With r2SCAN+rVV10, we obtain for the etch step (*Si)SiCl3 + HF(g) + H2O(g) → *SiH + H2O(g) + SiCl3F(g) (HF breaking the last Si-Si back bond, with H2O as the proton's relay) on H-terminated Si(111) with one H per top-layer Si atom (1.15 nm² cell) (remark: this method missed its lab check on barriers; a higher saddle may lie on the way; the saddle covers only a later part of the step; the saddle covers only part of the step) a reverse barrier (from the adsorbed products) of 2.53 eV. Calculations on the reaction O-Hf(NEtMe)3* + MeNH2 → O-Hf(NHMe)(NEtMe)2* + HNEtMe (co-reactant's ligand exchange; following O-H* + Hf(NEtMe)4 → O-Hf(NEtMe)3* + HNEtMe; the grafted Hf is bonded to one O and one OH of the surface) on α-cristobalite SiO2(101) with 4.9 single Si-OH groups per nm² (1.63 nm² cell) with HSE06-D3(BJ)//r2SCAN+rVV10 (remark: r2SCAN+rVV10 missed its lab check on barriers; a barrierless path may exist; a lower path may exist; other bonds change too) yield a reverse barrier (from the adsorbed products) of 0.98 eV. With HSE06, we obtain for trivalent Si center back-bonded to two Si atoms and one O atom near the Si(001)/SiO2 interface (1.2 Å into the Si from interface 1, total charge 0, reaction: Si-H + HF → Si-F + H2) (remark: one path at one site in one model; not checked against measurements) a reverse barrier of 2.34 eV.